Ti3Rh(0 0 1) surface (#63), 13.1 Å film by r2SCAN → average nearest-neighbour interatomic distance 2.605 Å, vertical distance between the film's topmost and bottommost nuclei 10.89 Å, shortest interatomic contact 2.494 Å
MgScZr2(1 1 0) surface (#99), 11.1 Å film by r2SCAN → average nearest-neighbour interatomic distance 3.092 Å, vertical distance between the film's topmost and bottommost nuclei 9.202 Å, shortest interatomic contact 3.011 Å
Y3RhNi(0 1 0) surface (#11), 3.9 Å film by r2SCAN → average nearest-neighbour interatomic distance 2.559 Å, vertical distance between the film's topmost and bottommost nuclei 2.730 Å, shortest interatomic contact 2.240 Å
CaNbRh2(1 1 0) surface (#123), 11.1 Å film by r2SCAN → average nearest-neighbour interatomic distance 2.720 Å, vertical distance between the film's topmost and bottommost nuclei 10.01 Å, shortest interatomic contact 2.511 Å